compound  symmetry  case  method  remark  result
amorphous InGaZnO4 (cooled at 3 K/ps)  -  O atom (bonded to 3 In and 1 Ga; 3.21 Å from the defect) at an O vacancy (charge +2; the missing O was bonded to 2 In and 1 Ga; nearest metals In at 2.0 Å, Ga at 2.1 Å, Ga at 2.5 Å, In at 2.7 Å and Ga at 3.3 Å)  HSE06 on r²SCAN geometries  such values missed their lab check; a learned potential made the glass; the sign means little, as η is near 1  ¹⁷O QCC (C_Q) -1.76 MHz
amorphous indium gallium zinc oxide with an atomic ratio of In:Ga:Zn = 1:4:1  -  Ga atom (bonded to 5 O; 2.58 Å from the defect) at an O vacancy holding two H (charge +2; as one H on metal and a hydroxyl; the missing O was bonded to 1 In, 1 Ga and 1 Zn; nearest metals Ga at 2.1 Å, Zn at 2.2 Å, In at 2.7 Å, Ga at 2.8 Å and Zn at 3.1 Å)  LAK on r²SCAN geometries  such values missed their lab check; a learned potential made the glass  gallium-71 quadrupolar coupling C_Q 11.3 MHz
Si–H hydrolysis step for Si(SiH3)F2-H in water, facilitated by H3PO4 (silicon cluster model)  -  microsolvated by 3 extra waters, 1 mol/L etchant, associative route  B3LYP-D4/C-PCM  this method missed its lab check  free energy rise between the two structures that determine the ωB97M-V barrier (25 °C) 75.3 kJ mol⁻¹
otherwise bare GaN(10-10)  -  reaction H2O(g) + C2H5* → OH* + C2H6(g) (exchange with a surface group; the molecule's H atom bonds to the surface group's C atom, and the rest of the molecule stays on the surface) at a surface Ga atom, next to an H-covered N atom, in-plane cell area 1.32 nm²  rev-vdW-DF2//r²SCAN+rVV10  not checked against measurements  overall reaction energy, from separated reactants to separated products -0.70 eV
gas-phase ion-pair formation e⁻ + TePhCl → TePh⁺ + Cl⁻ + e⁻  -  -  ωB97M-V//ωB97X-D3(BJ)  not checked against measurements  Eth (thermochemical, 0 K) 6.94 eV
Si at the coincidence interface of Ir(111) with N-terminated wurtzite AlN(000-1)  -  one solute atom per 0.77 nm², matched at 4:3 surface cells, rotated by 30°, AlN strained by 1% and 1%  RPBE  the same calculation in r2SCAN missed its lab check; an idealized interface, with no sites tried inside the AlN; the fracture surfaces are metastable; includes a transfer of charge that parted faces wouldn't have  Rice-Wang change in work of separation per solute atom, solute on the AlN fracture surface (negative if embrittling) -1.89 eV
monoclinic gallium oxide  -  F dopant on an O site paired with a Ti dopant on a Ga site, charge +1, spin 1/2, on the O site with 3 Ga at a mean 1.91 Å and the Ga site with 6 O at a mean 2.00 Å, about C1 symmetry, nucleus: Ga with 5 O at 1.91 to 2.00 Å, 3.25 Å from the atom with the most spin  PBEsol on HSE06 geometries  the isotropic part lacks core polarization  isotropic hyperfine parameter a(⁶⁹Ga) 152 MHz; axial hyperfine coupling constant b of ⁶⁹Ga (with A∥ = a + 2b) 1.07 MHz
interstitial O in amorphous In-Zn oxide (In:Zn = 5:1)  -  at a site where it rests at charge 0 as a peroxide ion, with O bonded to In at 2.26 Å, In at 2.33 Å, and O bonded to Zn at 2.06 Å, In at 2.29 Å, In at 2.36 Å  DD-PBE0  a learned potential made the glass; not checked against measurements, and a related check on crystals missed; a single hole may be bound too weakly; one site in one model; includes a lasting rearrangement of the glass; a lower form of another sort isn't counted  effective correlation energy U_eff -0.90 eV
ditantalum nitride (Ta2N)  P-31m, No. 162  Ir in solid solution, chemical-potential range limited by precipitation of the pure elements or by vacancies forming spontaneously, without other compounds as competing phases  RPBE on r²SCAN geometries  not checked against measurements; a lower, disordered structure isn't counted; this route is in doubt  equilibrium interstitial diffusion activation energy Q in the Ta-rich limit, measured from its lowest-energy site 4.91 eV; equilibrium interstitial diffusion activation energy Q in the N-rich limit, measured from its lowest-energy site 6.09 eV
reaction of Ta(CH3O)5 with HCOOH to form Ta(CH3O)4(HCOO) and CH3OH in the gas phase  -  -  ωB97X-D3(BJ)  -  length of the new tantalum–oxygen bond in the first reaction product 2.25 angstrom; Mayer bond order between the newly bonded Ta and O atoms in the first product 0.92; Ta Hirshfeld charge (first product) 0.83 e; newly formed H–O bond distance in product 2 0.96 angstrom; Mayer bond index for the H-O bond formed in the second product 0.98
wurtzite aluminum nitride  -  Hf dopant on an Al site paired with a S dopant on a N site, q = 0, S = 1, approx. C3v  HSE06 hybrid DFT  -  total aluminum spin population 0.51 electrons; total hafnium spin population 0.91 electrons; total nitrogen spin population 0.41 electrons; total sulfur spin population 0.18 electrons
Ga-Zn-O in the amorphous phase (Ga:Zn at. ratio 5:1)  -  O atom (of a hydroxyl; neighbours Zn at 1.98 Å (which has 5 O), Ga at 2.11 Å (5 O), Ga at 2.18 Å (5 O); H at 0.969 Å; 0.97 Å from the defect) at interstitial H (charge +1; as a hydroxyl; nearest metals Ga at 2.4 Å, Zn at 2.4 Å, Ga at 2.6 Å, Ga at 3.1 Å and Ga at 3.2 Å), spectrum broadened by 1 eV, photon energies calibrated using the experimental ZnO peak  r²SCAN with a full core hole  not checked against measurements; a learned potential made the glass  X-ray absorption cross-section σ at O K-edge peak 1 of 2 1.64 Mb; O K-edge absorption cross section at the 2nd of 2 peaks 0.86 Mb
clean amorphous HfO2 after replacing O with 2 Br at 0.8 nm⁻²  -  recoil ejection of Br from the surface, Br sitting 0.40 Å below the top atom, 2-fold coordinated to substrate Hf, one run after a 6.696 eV kick straight out along the normal, lateral cell area 1.19 nm², 0 K  r²SCAN molecular dynamics  the fragment may still share charge with the slab where its flight was stopped; a learned potential made the glass  outward normal displacement of Br at t = 116.64 fs 3.51 angstrom; outward normal displacement of Br at t = 140.64 fs 4.02 angstrom
clean GaAs(001)-c(4×4)α  -  reaction CCl4(g) → CCl3* + Cl* (dissociative adsorption; CCl3 goes to the As atom and Cl to the Ga atom) at the two atoms of one dimer (bare Ga and bare As), the dimer is the middle one of its block, 1.28 nm² cell  r²SCAN+rVV10  -  C-As internuclear distance across the new bond in the optimized product structure 2.03 angstrom; Cl-Ga internuclear distance across the new bond in the optimized product structure 2.16 angstrom
bare AlN (11-20) surface  -  neutral Sc atom on Al's site, A_cell = 1.07 nm²  HSE06-D3(BJ)//r²SCAN+rVV10  its k-points omit Γ, so the gap may be too wide  computed gap of the thin slab with its surface states (with Sc in the fifth atomic layer) 4.77 eV; highest occupied level of the slab (with Sc in the fifth atomic layer, relative to vacuum) -6.59 eV; lowest unoccupied level of the slab (with Sc in the fifth atomic layer, relative to vacuum) -1.82 eV
Ga-Zn-O in the amorphous phase (Ga:Zn at. ratio 1:5)  -  O atom (bonded to 4 Zn; 1.84 Å from the defect) at interstitial H (charge +1; as a hydroxyl; nearest metals Zn at 2.4 Å, Zn at 2.4 Å, Zn at 2.5 Å, Zn at 2.5 Å and Zn at 2.7 Å)  LAK on r²SCAN geometries  such values missed their lab check; a learned potential made the glass  ¹⁷O QCC (C_Q) 2.40 MHz